amorphous phase of In-Ga-Zn-O with 3:1:1 cation stoichiometry, O atom (bonded to 3 In and 1 Zn; 2.85 Å from the defect) at an O vacancy (charge 0; the missing O was bonded to 3 In and 1 Ga; nearest metals Ga at 1.6 Å, In at 1.8 Å, In at 2.4 Å, In at 2.7 Å and In at 3.4 Å) / LAK on r²SCAN geometries (remark: such values missed their lab check; a learned potential made the glass) / oxygen-17 quadrupolar coupling C_Q 1.99 MHz
gas-phase reaction GaCl2(NHEt) → GaCl2(NH2) + C2H4 / transition-state theory on CCSD(T)//PBE0-D3(BJ) (remark: not checked against measurements) / log10 k∞ (s⁻¹) at 200 °C -20.8 / log10 k∞ (s⁻¹) at 300 °C -14.9 / log10 k∞ (s⁻¹) at 400 °C -10.7
gaseous AcOMe, name: methyl acetate / ωB97X-D3(BJ) / minimum Hirshfeld charge on a single CH₃ group 0.08 e / maximum Hirshfeld group charge q_max(CH₃) 0.14 e / lowest net atomic charge on O from Hirshfeld population analysis -0.28 e / maximum O partial atomic charge (Hirshfeld) -0.14 e / Hirshfeld charge q of the C atom without C–H bonds 0.19 e
bare Ru(0001), reaction [C5H14NSi]* + Ru(EtCp)(dmpd) → dmpd* + [C5H14NSi]Ru(EtCp)* (Ru(EtCp)(dmpd) = (2,4-dimethylpentadienyl)(ethylcyclopentadienyl)ruthenium) at a full inhibitor layer of (dimethylamino)trimethylsilane (bound by SiMe3(NMe2) → SiC5H14N* + ½ H2; 1.9 per nm²), 1.57 nm² cell, gas at 10 Pa / transition-state theory on r²SCAN+rVV10 (remark: not checked against measurements; from a constrained structure, not a true saddle; with estimated vibrations) / log10 of the frequency factor for reaction of the adsorbed molecule in s⁻¹ at 250 °C 14.0 / log10 k_fwd (k_fwd in s⁻¹, adsorbed reactant) at 250 °C -29.3
rutile-type TiO₂ with 1 Sn substituted for Ti per 8 formula units, stress-free, space group C2/m, the ideal rutile cell's axes a ≤ b / DFT (LDA) (remark: the same calculation in PBEsol on the r2SCAN+rVV10 structure missed its lab check) / a-axis high-frequency permittivity ε∞ 6.89 / high-frequency dielectric constant along b 6.89 / optical dielectric constant along the c axis 8.12
reaction Al(CH3CH(CH3)O)(N(CH3)2)2* → Al(N(CH3)2)2* + CH3CH(CH3)O* on Al-terminated Al3Ti(110) / harmonic transition-state theory on r²SCAN+rVV10//rev-vdW-DF2 (remark: the same calculation in rev-vdW-DF2 missed its lab check on barriers) / 200 °C forward rate constant, log10(k/s⁻¹) 5.2 / 300 °C forward rate constant, log10(k/s⁻¹) 6.6 / 400 °C forward rate constant, log10(k/s⁻¹) 7.6 / log10 of the site-normalized backward rate constant in s⁻¹ at unit coverages, 300 °C 5.5 / log10 of the reaction probability per incident gas molecule at 300 °C 0.0
OH-terminated α-cristobalite SiO₂(101) bearing 4.9 single Si–OH groups per square nanometer, C atom (in a molecule with no bond to the surface; bonded to 2 H, N and C; one of 8 alike) of intact adsorbed Hf(NEt2)4, adsorption density 0.61 nm⁻² / r²SCAN ΔSCF on r²SCAN+rVV10 geometries (remark: its lab check passed, but had no case like this; at best metastable, as a reacted form is lower) / binding energy Eb of the carbon 1s level with respect to the vacuum level of the surface without adsorbates (calibrated to one measured line) 291.00 eV
Ni(acac)2/hydroxylated α-Al₂O₃(0001), bridging OH density 15.3 nm⁻², molecularly adsorbed at 0.73 per nm² / r²SCAN+rVV10 / sum of the net atomic Bader charges over the adsorbate 0.01 e / vacuum energy level shift on adsorption -0.03 eV
amorphous Si₃N₄, surface groups: 4.3 NH₂/nm² + 4.3 NH/nm², reaction imidazole → N2C3H3* + H* (by N-H scission, opening one of the surface's Si-N bonds), A = 1.16 nm² per cell / r²SCAN+rVV10 (remark: not checked against measurements; its edge-sharing tetrahedra may be unusually reactive; one patch of a glass that a learned potential made; the slab has a lower form) / ΔE_rxn (separated reactants → adsorbed products, surface annealed) -0.79 eV
bare W(110) slab, Br atom (in Br4Hf; bonded to Hf, and to W of the surface; one of 2 alike) of reacted HfBr4 (split into Br2Hf (on W) and 2 × Br (on W)), adsorption density 0.88 nm⁻² / RPBE ΔSCF on r²SCAN+rVV10 geometries (remark: its lab check passed, but had no case like this; other products may be lower) / bromine 3d5/2 electron binding energy below the Fermi level after calibration against a single experimental peak 69.51 eV
one In atom on free-standing monolayer 1T-PtS2 with two S vacancies, one in each face and as close as they can be, where it lands / r²SCAN+rVV10 (remark: this method missed its lab check) / out-of-plane distance from the centre plane of the sheet 2.49 angstrom
SiClI₂* → SiClI* + I* on C49 TiSi₂(021) (Si-terminated, a < c < b setting) / harmonic transition-state theory on rev-vdW-DF2 (remark: this method missed its lab check on barriers; the surface itself rearranges; an adsorbate has partly split; the barrier may be far too high, as the path may not begin at the reactant's lowest pose) / 200 °C forward rate constant, log10(k/s⁻¹) 7.6 / 300 °C forward rate constant, log10(k/s⁻¹) 8.6 / 400 °C forward rate constant, log10(k/s⁻¹) 9.3
hexagonal La₂O₃ (P-3m1), S_{O}, lattice site of multiplicity 1 and Wyckoff letter a, bonded to 6 La and 6 O, bond lengths averaging 2.94 Å / DFT (r2SCAN) / net atomic charge of S from Bader analysis, defect charge state 0 -1.31 e
a free-standing (001) film of 6 cation layers cut from monoclinic (P21/c) Hf0.5Zr0.5O2, Hf and Zr in alternate planes, with 2 HF taken up on each face per 27 Å² cell / HSE06 on r²SCAN+rVV10 geometries (remark: not checked against measurements; sensitive to the arrangement of H) / magnitude of the vacuum potential step across the slab 1.30 eV / ΔIP vs. bare film (bulk VBM reference, mean of both surfaces) -0.23 eV
InF₃ (01-12) surface, reaction In* + 3 F* + 3 H2(g) → In vacancy + InH3(g) + 3 HF(g) at a top In atom (originally bonded to 6 F), surface area of 1.17 nm² per cell / RPBE//r²SCAN+rVV10 (remark: r2SCAN+rVV10 missed its lab check on which materials etch) / energy of the overall reaction per atom removed 4.49 eV
MoSi₂ (I4/mmm), free-standing 0.59 nm thick (101) film, atomic layers: 6, termination: Si on Mo (both surfaces), as-cut outer layer spacing: 0.99 Å, adsorbate: Cl (ordered, top surface), coverage: 7.4 atoms/nm² / PBEsol on rescaled r²SCAN geometries / density of states at the Fermi energy per conductor atom 0.314 states/(eV atom)
gas-phase dissociative ionization e⁻ + W(NtBu)(NMe2)2 → W(NtBu)(NMe2) + NMe2⁺ + 2 e⁻ / PBE0-D3(BJ)//ωB97X-D3(BJ) (remark: not checked against measurements; a ground state's spin is unsure; the ion is taken intact, though it has a lower isomer) / reaction threshold energy from thermochemistry at 0 K 12.55 eV
gas-phase reaction AlMe3(SMe2) → AlMe3 + Me2S / a collision-limit estimate on ωB97M-V//PBE0-D3(BJ) (remark: not checked against measurements) / log10 of the upper limit to the high-pressure-limit rate constant (s⁻¹) at 200 °C 10.1 / log10 of the upper limit to the high-pressure-limit rate constant (s⁻¹) at 300 °C 11.4 / log10 of the upper limit to the high-pressure-limit rate constant (s⁻¹) at 400 °C 12.3
amorphous HfO2 on amorphous SiO2, Si atom (bonded to 3 O at 1.66 to 1.70 Å and 1 Hf at 2.86 Å; 1.4 Å from the defect's centre; 0.9 Å into the amorphous SiO2 from the interface) at an O vacancy (charge 0; 0.3 Å into the amorphous HfO2 from the interface) in a stack / r²SCAN ΔSCF on HSE06 geometries (remark: atoms' shifts narrowly missed their lab check; one small model of the interface; the frozen core made Si's shifts 12% too large in test molecules) / Si 2p core-level shift (CLS) referenced to the same atom in the defect-free cell -1.41 eV
free-standing (110) film of 7 cation layers cut from zinc blende (F-43m) ZnO, hkl relative to a 4.5 Å × 4.5 Å × 4.5 Å cell, unpassivated / LDA on r²SCAN+rVV10 geometries (remark: not checked against measurements) / surface energy σ (mean of both faces) 1.20 J/m2 / formation energy E_f with respect to bulk wurtzite (P63mc) 325.8 meV per cation / energy of the crystal that it was cut from relative to the bulk wurtzite (P63mc) phase 13.2 meV per cation / magnitude of the vacuum potential step across the slab 0.00 eV
AlN, Ca_{Al}, atoms exchanged with reservoirs of the pure elements / rev-vdW-DF2 with HSE06 band edges (remark: not converged with the cell's size; not checked against measurements) / defect formation energy with EF halfway between the VBM and CBM 2.89 eV / energetically most favorable charge state, Fermi level halfway between VBM and CBM -1 e
Fe_W defect in a free-standing 2H-WS₂ monolayer / hybrid DFT (HSE06) (remark: a charge is only barely stable; such values missed their lab check) / (1+/0) CTL above the VBM 0.02 eV / (1+/0) CTL below the CBM 2.34 eV / ε(+1/0) vs. vacuum -6.09 eV
RhAl (CsCl prototype), Σ3 (112)[1-10] symmetric tilt grain boundary, Cu on Rh site, areal solute density 1/0.87 nm⁻² / DFT-PBEsol (remark: not checked against measurements) / E_seg at the most stable segregation site, relative to a substitutional site in bulk RhAl (negative if bound) -0.71 eV
5-atom Cu cluster on hydroxylated monoclinic HfO2(-111), with 2.3 terminal OH and 2.3 bridging OH per nm², most favorable stacked or standing-up configuration / r²SCAN+rVV10 / minimum intra-cluster Cu-Cu bond length 2.27 angstrom / minimum distance to surface O atoms 1.97 angstrom / overall charge state of the cluster from Bader charge analysis 0.24 e / net Hirshfeld spin moment of the cluster 0.5 Bohr magnetons / cluster/support interaction energy with the isolated cluster kept at its adsorbed geometry (positive for attraction) 4.45 eV
amorphous phase of In-Ga-Zn-O with 5:1:3 cation stoichiometry, In atom (bonded to 6 O; 3.86 Å from the defect) at an O vacancy (charge +2; the missing O was bonded to 3 In; nearest metals In at 2.1 Å, In at 2.4 Å, In at 2.5 Å, Ga at 3.1 Å and Zn at 3.5 Å) / DFT (r2SCAN) (remark: such values missed their lab check, which had only other elements; a learned potential made the glass) / C_Q(¹¹⁵In) 218 MHz / EFG asymmetry parameter η 0.53
isolated slab with 6 metal-atom layers built from bulk ferroelectric Pca21 HfO₂ in the (001) orientation, polar axis c, 1×2 cell, with 2 × (OH⁻ added on the positive face and H⁺ added on the negative face), doped with 1 La for Hf and 1 interstitial H per 52 Å² cell, dopants in the outermost cation layer at the polarization's negative face / r²SCAN+rVV10 (remark: not checked against measurements; sensitive to the arrangement of H) / vacuum-level step change ΔΔE_vac (doped minus undoped, positive minus negative side of the polarisation) 0.48 eV
the reaction CH3C(CH)NCHCHNC(CH2)CH3* → CH3C(CH)NCHCHNC(CH)CH3* + H* on Al/Ni-terminated NiAl(110) / r²SCAN+rVV10//rev-vdW-DF2 (remark: not checked against measurements) / ΔrE for separately adsorbed species -0.20 eV
the reaction TaBr* → Ta* + Br* on N-terminated ε-TaN(10-11) / r²SCAN+rVV10//rev-vdW-DF2 (remark: this method puts whole depositions too far uphill) / ΔrE for separately adsorbed species 0.46 eV
the gas-phase reaction Ga(SH)3 → Ga(SH)2 + SH / PBE0-D3(BJ) (remark: not checked against measurements) / BDE_298 333.1 kJ/mol / molar reaction entropy Δ_rS_m at 298 K and 1 bar 157 J/(mol K)
bare Mo(110), reaction [C5H7O2]* + Ru(tmm)(CO)3 → [C5H7O2]Ru(tmm)(CO)2* + CO (Ru(tmm)(CO)3 = tricarbonyl(trimethylenemethane)ruthenium) at a full inhibitor layer of acetylacetone (enol) (bound by Hacac → C5H7O2* + ½ H2; 3.3 per nm²), 1.54 nm² cell, gas at 10 Pa / transition-state theory on optB88-vdW//r²SCAN+rVV10 (remark: not checked against measurements; a higher saddle may lie on the way; an unconfirmed saddle; with estimated vibrations) / log10 k_fwd (k_fwd in s⁻¹, adsorbed reactant) at 250 °C -15.0
Os₄Al₁₃ (C2/m), r2SCAN-relaxed structure, b < c < a / r²SCAN + Boltzmann transport with a constant mean free path (remark: this method missed its lab check; so anisotropic that a polycrystal's value can lie far from the mean) / nH(295 K) from the magnitude of the mean Hall coefficient 0.721 ×10²² cm⁻³ / μH/λ at 295 K (mean free path λ in nm) 3.48 cm²/(V s)
reaction Rh(Cp)* + O* → Rh* + cyclo[CH(O)CHCHCHCH]* on Rh(111) / RPBE//rev-vdW-DF2 (remark: the saddle is only one stage's, and another may be higher; DFT didn't follow the whole path) / E_act vs. separately adsorbed reactants 2.73 eV